Computed values

## reaction Ru(EtCp)(dmpd)* + O* → Ru(EtCp)* + CH3C(CH2)CHC(CH3)CH2O* on Ru(0001) precovered with 7.5 O per nm², 1.59 nm² cell, dmpd: 2,4-dimethylpentadienyl
harmonic transition-state theory on rev-vdW-DF2 results
remark: this method missed its lab check on clean surfaces' barriers; the barrier may be too low, as DFT didn't follow the whole path; the path may rise further; only an estimate, as no saddle converged; may be too fast, as any rise to the separated fragments isn't counted
log10 of the forward rate constant in s⁻¹ at 200 °C, per site at unit coverages: -17.9
log10 of the forward rate constant in s⁻¹ at 300 °C, per site at unit coverages: -12.2
log10 of the forward rate constant in s⁻¹ at 400 °C, per site at unit coverages: -8.2

## the reaction Rh(acac)3* + O* → Rh(CH3C(O)CHC(CH2)O)(acac)2* + OH* on Rh(100), acac: acetylacetonate
harmonic transition-state theory on RPBE//rev-vdW-DF2 results
log10 of the forward rate constant in s⁻¹ at 200 °C, per site at unit coverages: 5.5
log10 of the forward rate constant in s⁻¹ at 300 °C, per site at unit coverages: 6.8
log10 of the forward rate constant in s⁻¹ at 400 °C, per site at unit coverages: 7.6
log10 of the site-normalized backward rate constant in s⁻¹ at unit coverages, 300 °C: 1.6